First-principles data

Task: estimate the ωB97M-V//ωB97X-D3(BJ) (ωB97X-V for some structures) result for the gas-phase oxidative addition MoCp(CO)(NO) + SiH4 → MoH(SiH3)Cp(CO)(NO) (remark: this method missed its lab check on transition metals' reaction enthalpies; the bond is only partly broken in the product).
Answer: H(products) − H(reactants) at 298 K -146.8 kJ mol⁻¹, ΔrG(100 °C, 1 bar) -89.9 kJ mol⁻¹, ΔrG(200 °C, 1 bar) -74.5 kJ mol⁻¹, ΔrG(300 °C, 1 bar) -59.3 kJ mol⁻¹ and ΔrG(400 °C, 1 bar) -44.3 kJ mol⁻¹

Task: estimate the r2SCAN with spin–orbit coupling + Boltzmann transport with a constant relaxation time result for AlNb4C3 MAX phase (r2SCAN structure) (remark: the same calculation in r2SCAN missed its lab check on Hall coefficients for a constant mean free path; so anisotropic that a polycrystal's value can lie far from the mean).
Answer: initial slope dρ_H/dB of the ordinary Hall resistivity for B ∥ a at 295 K (negative if electron-like) -7.96 ×10⁻¹⁰ m³/C, RH (ordinary, B → 0, B ∥ c, T = 295 K, negative if electron-like) -3.86 ×10⁻¹⁰ m³/C and ordinary RH at 295 K (low-field limit, directional average, negative if electron-like) -6.59 ×10⁻¹⁰ m³/C

Q: What does harmonic transition-state theory on optB88-vdW//rev-vdW-DF2 give for SiC(CH3)(NCH3)2* → Me-amd* + Si* on the Ru(10-11) surface (Me-amd: N,N'-dimethylacetamidinate) (remark: the same calculation in rev-vdW-DF2 missed its lab check on barriers)?
A: The log10 of the forward rate constant in s⁻¹ at 200 °C is 12.3, the log10 of the forward rate constant in s⁻¹ at 300 °C is 12.4, the log10 of the forward rate constant in s⁻¹ at 400 °C is 12.5 and the log10(k_rev/s⁻¹) at 300 °C, per site at unit coverages is -0.9.

Task: estimate the r2SCAN with spin–orbit coupling result for InNi2La [Pmma] (r2SCAN structure, axes b < a < c).
Answer: ballistic conductance per unit area across the (111) plane 0.431 ×10¹⁵ S/m²

Q: What does DFT (r2SCAN) give for an O vacancy near the interface of Al2O3 on Si(001) (1.4 Å into the amorphous Al2O3 from interface 1, the upper (001) face of Si against Al2O3, at a site bonded to 2 Al + 1 Si) (remark: one site in one model; a nearby site is lower; a lower state of another sort isn't counted; a lower structure may be missing; the same calculation in HSE06 missed its lab check)?
A: The effective correlation energy U_eff at charge state +1 is 0.67 eV.

Task: estimate the r2SCAN + Boltzmann transport with a constant mean free path result for Cd2Au4Ca [I4/mmm] (r2SCAN structure) (remark: not checked against measurements).
Answer: transverse orbital magnetoresistance Δρ/ρ at Bλ = 100 T nm (averaged over three axes) 3.5 %, transverse orbital magnetoresistance Δρ/ρ at Bλ = 1000 T nm (averaged over three axes) 64 %, orbital contribution to the longitudinal magnetoresistance at Bλ = 100 T nm, averaged over x, y and z 2.4 % and orbital contribution to the longitudinal magnetoresistance at Bλ = 1000 T nm, averaged over x, y and z 27 %

Task: estimate the scalar-relativistic PBE0 result for a free pair of neutral aluminum and silicon atoms (lowest electronic state found, head-on collision, by centre-of-mass energy) (remark: not checked against measurements).
Answer: distance of closest approach at 1000 eV 0.3785 angstrom and distance of closest approach at 3000 eV 0.2321 angstrom

Q: What does r2SCAN+rVV10 give for a free-standing (001) film of 6 cation layers cut from tetragonal (P42/nmc) HfO2 (indexed on a 3.6 × 3.6 × 5.2 Å cell, at +1.5% biaxial strain, bare) (remark: not checked against measurements; it may have no barrier to the lower form; only metastable)?
A: The specific surface energy (mean of both faces, relative to the equally strained crystal) is 1.70 J m⁻², the energy relative to the unstrained bulk monoclinic (P21/c) phase is 619.5 meV per cation, the E − E_min (E_min: lowest energy found for this film) is 68 meV per cation and the absolute value of the vacuum-level discontinuity across the film is 0.00 eV.

Task: estimate the HSE06 ΔSCF on r2SCAN+rVV10 geometries result for a surface Al atom (bonded to 6 O; 0.7 Å below the adsorbate-free surface's top heavy atom) beside reacted SiH3Cl (split into SiH3 (on O) and Cl (on Al)) on bare, unpassivated (0001) surface of the α polymorph of Al2O3 (coverage 0.73 per nm²) (remark: its lab check passed, but had no case like this; other products may be lower).
Answer: Al 2p3/2 relative binding energy (substrate line set to zero) 0.07 eV

Q: What does harmonic transition-state theory on RPBE//rev-vdW-DF2 give for CH2CH2OH(ads) → CH2CHOH(ads) + H(ads) on the Ni(111) surface?
A: The log10 of the forward rate constant in s⁻¹ at 200 °C is 7.7, the log10 of the forward rate constant in s⁻¹ at 300 °C is 8.6, the log10 of the forward rate constant in s⁻¹ at 400 °C is 9.3 and the log10(k_rev/s⁻¹) at 300 °C, per site at unit coverages is 5.7.

Task: estimate the optB88-vdW//rev-vdW-DF2 result for cleavage of chlorine from surface-bound Al(C2H5)2Cl, with Al(C2H5)2 and Cl both staying adsorbed, on θ-CuAl2(001) terminated by aluminum (remark: the same calculation in rev-vdW-DF2 missed its lab check; the top lies below the separated reactants or products).
Answer: activation energy from the adsorbed reactant 0.31 eV and transition-state energy referenced to the vapour-phase reactant -1.27 eV

Task: estimate the r2SCAN-D4//ωB97X-D3(BJ) result for the gas-phase dissociative ionization e⁻ + Mo(NtBu) → Mo⁺ + NtBu + 2 e⁻ (remark: not checked against measurements; a ground state's spin is unsure).
Answer: 0 K thermochemical limit for the reaction 10.34 eV